Computed values

## Nb4CoP [P4/mcc], r2SCAN structure
PBEsol + Boltzmann transport with a constant mean free path results
remark: not checked against measurements
transverse orbital magnetoresistance Δρ/ρ (averaged over three axes, with field times mean free path at 100 T nm): 4.6 %
transverse orbital magnetoresistance Δρ/ρ (averaged over three axes, with field times mean free path at 1000 T nm): 100 %
longitudinal orbital magnetoresistance Δρ/ρ (averaged over three axes, with field times mean free path at 100 T nm): 2.2 %
longitudinal orbital magnetoresistance Δρ/ρ (averaged over three axes, with field times mean free path at 1000 T nm): 26 %

## SiI2OH on Si-terminated h-MoSi2(10-11)
rev-vdW-DF2 results
remark: this method missed its lab check
formation energy (against H2O(g), SiH4(g), HI(g) and H2(g)): -3.62 eV

## N on O's site in amorphous In-Ga-Zn oxide (In:Ga:Zn = 3:1:1), at an O site originally bonded to Ga at 2.00 Å, In at 2.19 Å, In at 2.32 Å, In at 2.34 Å
HSE results
remark: a learned potential made the glass; not checked against measurements, and a related check on crystals missed; a single hole may be bound too weakly; one site in one model
effective correlation energy U: -0.21 eV

## structurally rearranged, initially clean (001) face of monoclinic HfO2 that has adsorbed 11.4 HBr molecules per square nanometer, lateral cell area of 1.05 nm²
r2SCAN+rVV10 results
remark: a rebuilt layer, which a real surface needn't reach; from a provisional projection
mean ICOHP of the intact back bonds to Hf before the modification (surface O bonded to 1 H of the added atoms): -5.26 eV
mean ICOHP of the intact back bonds to Hf after the modification (surface O bonded to 1 H of the added atoms): -4.22 eV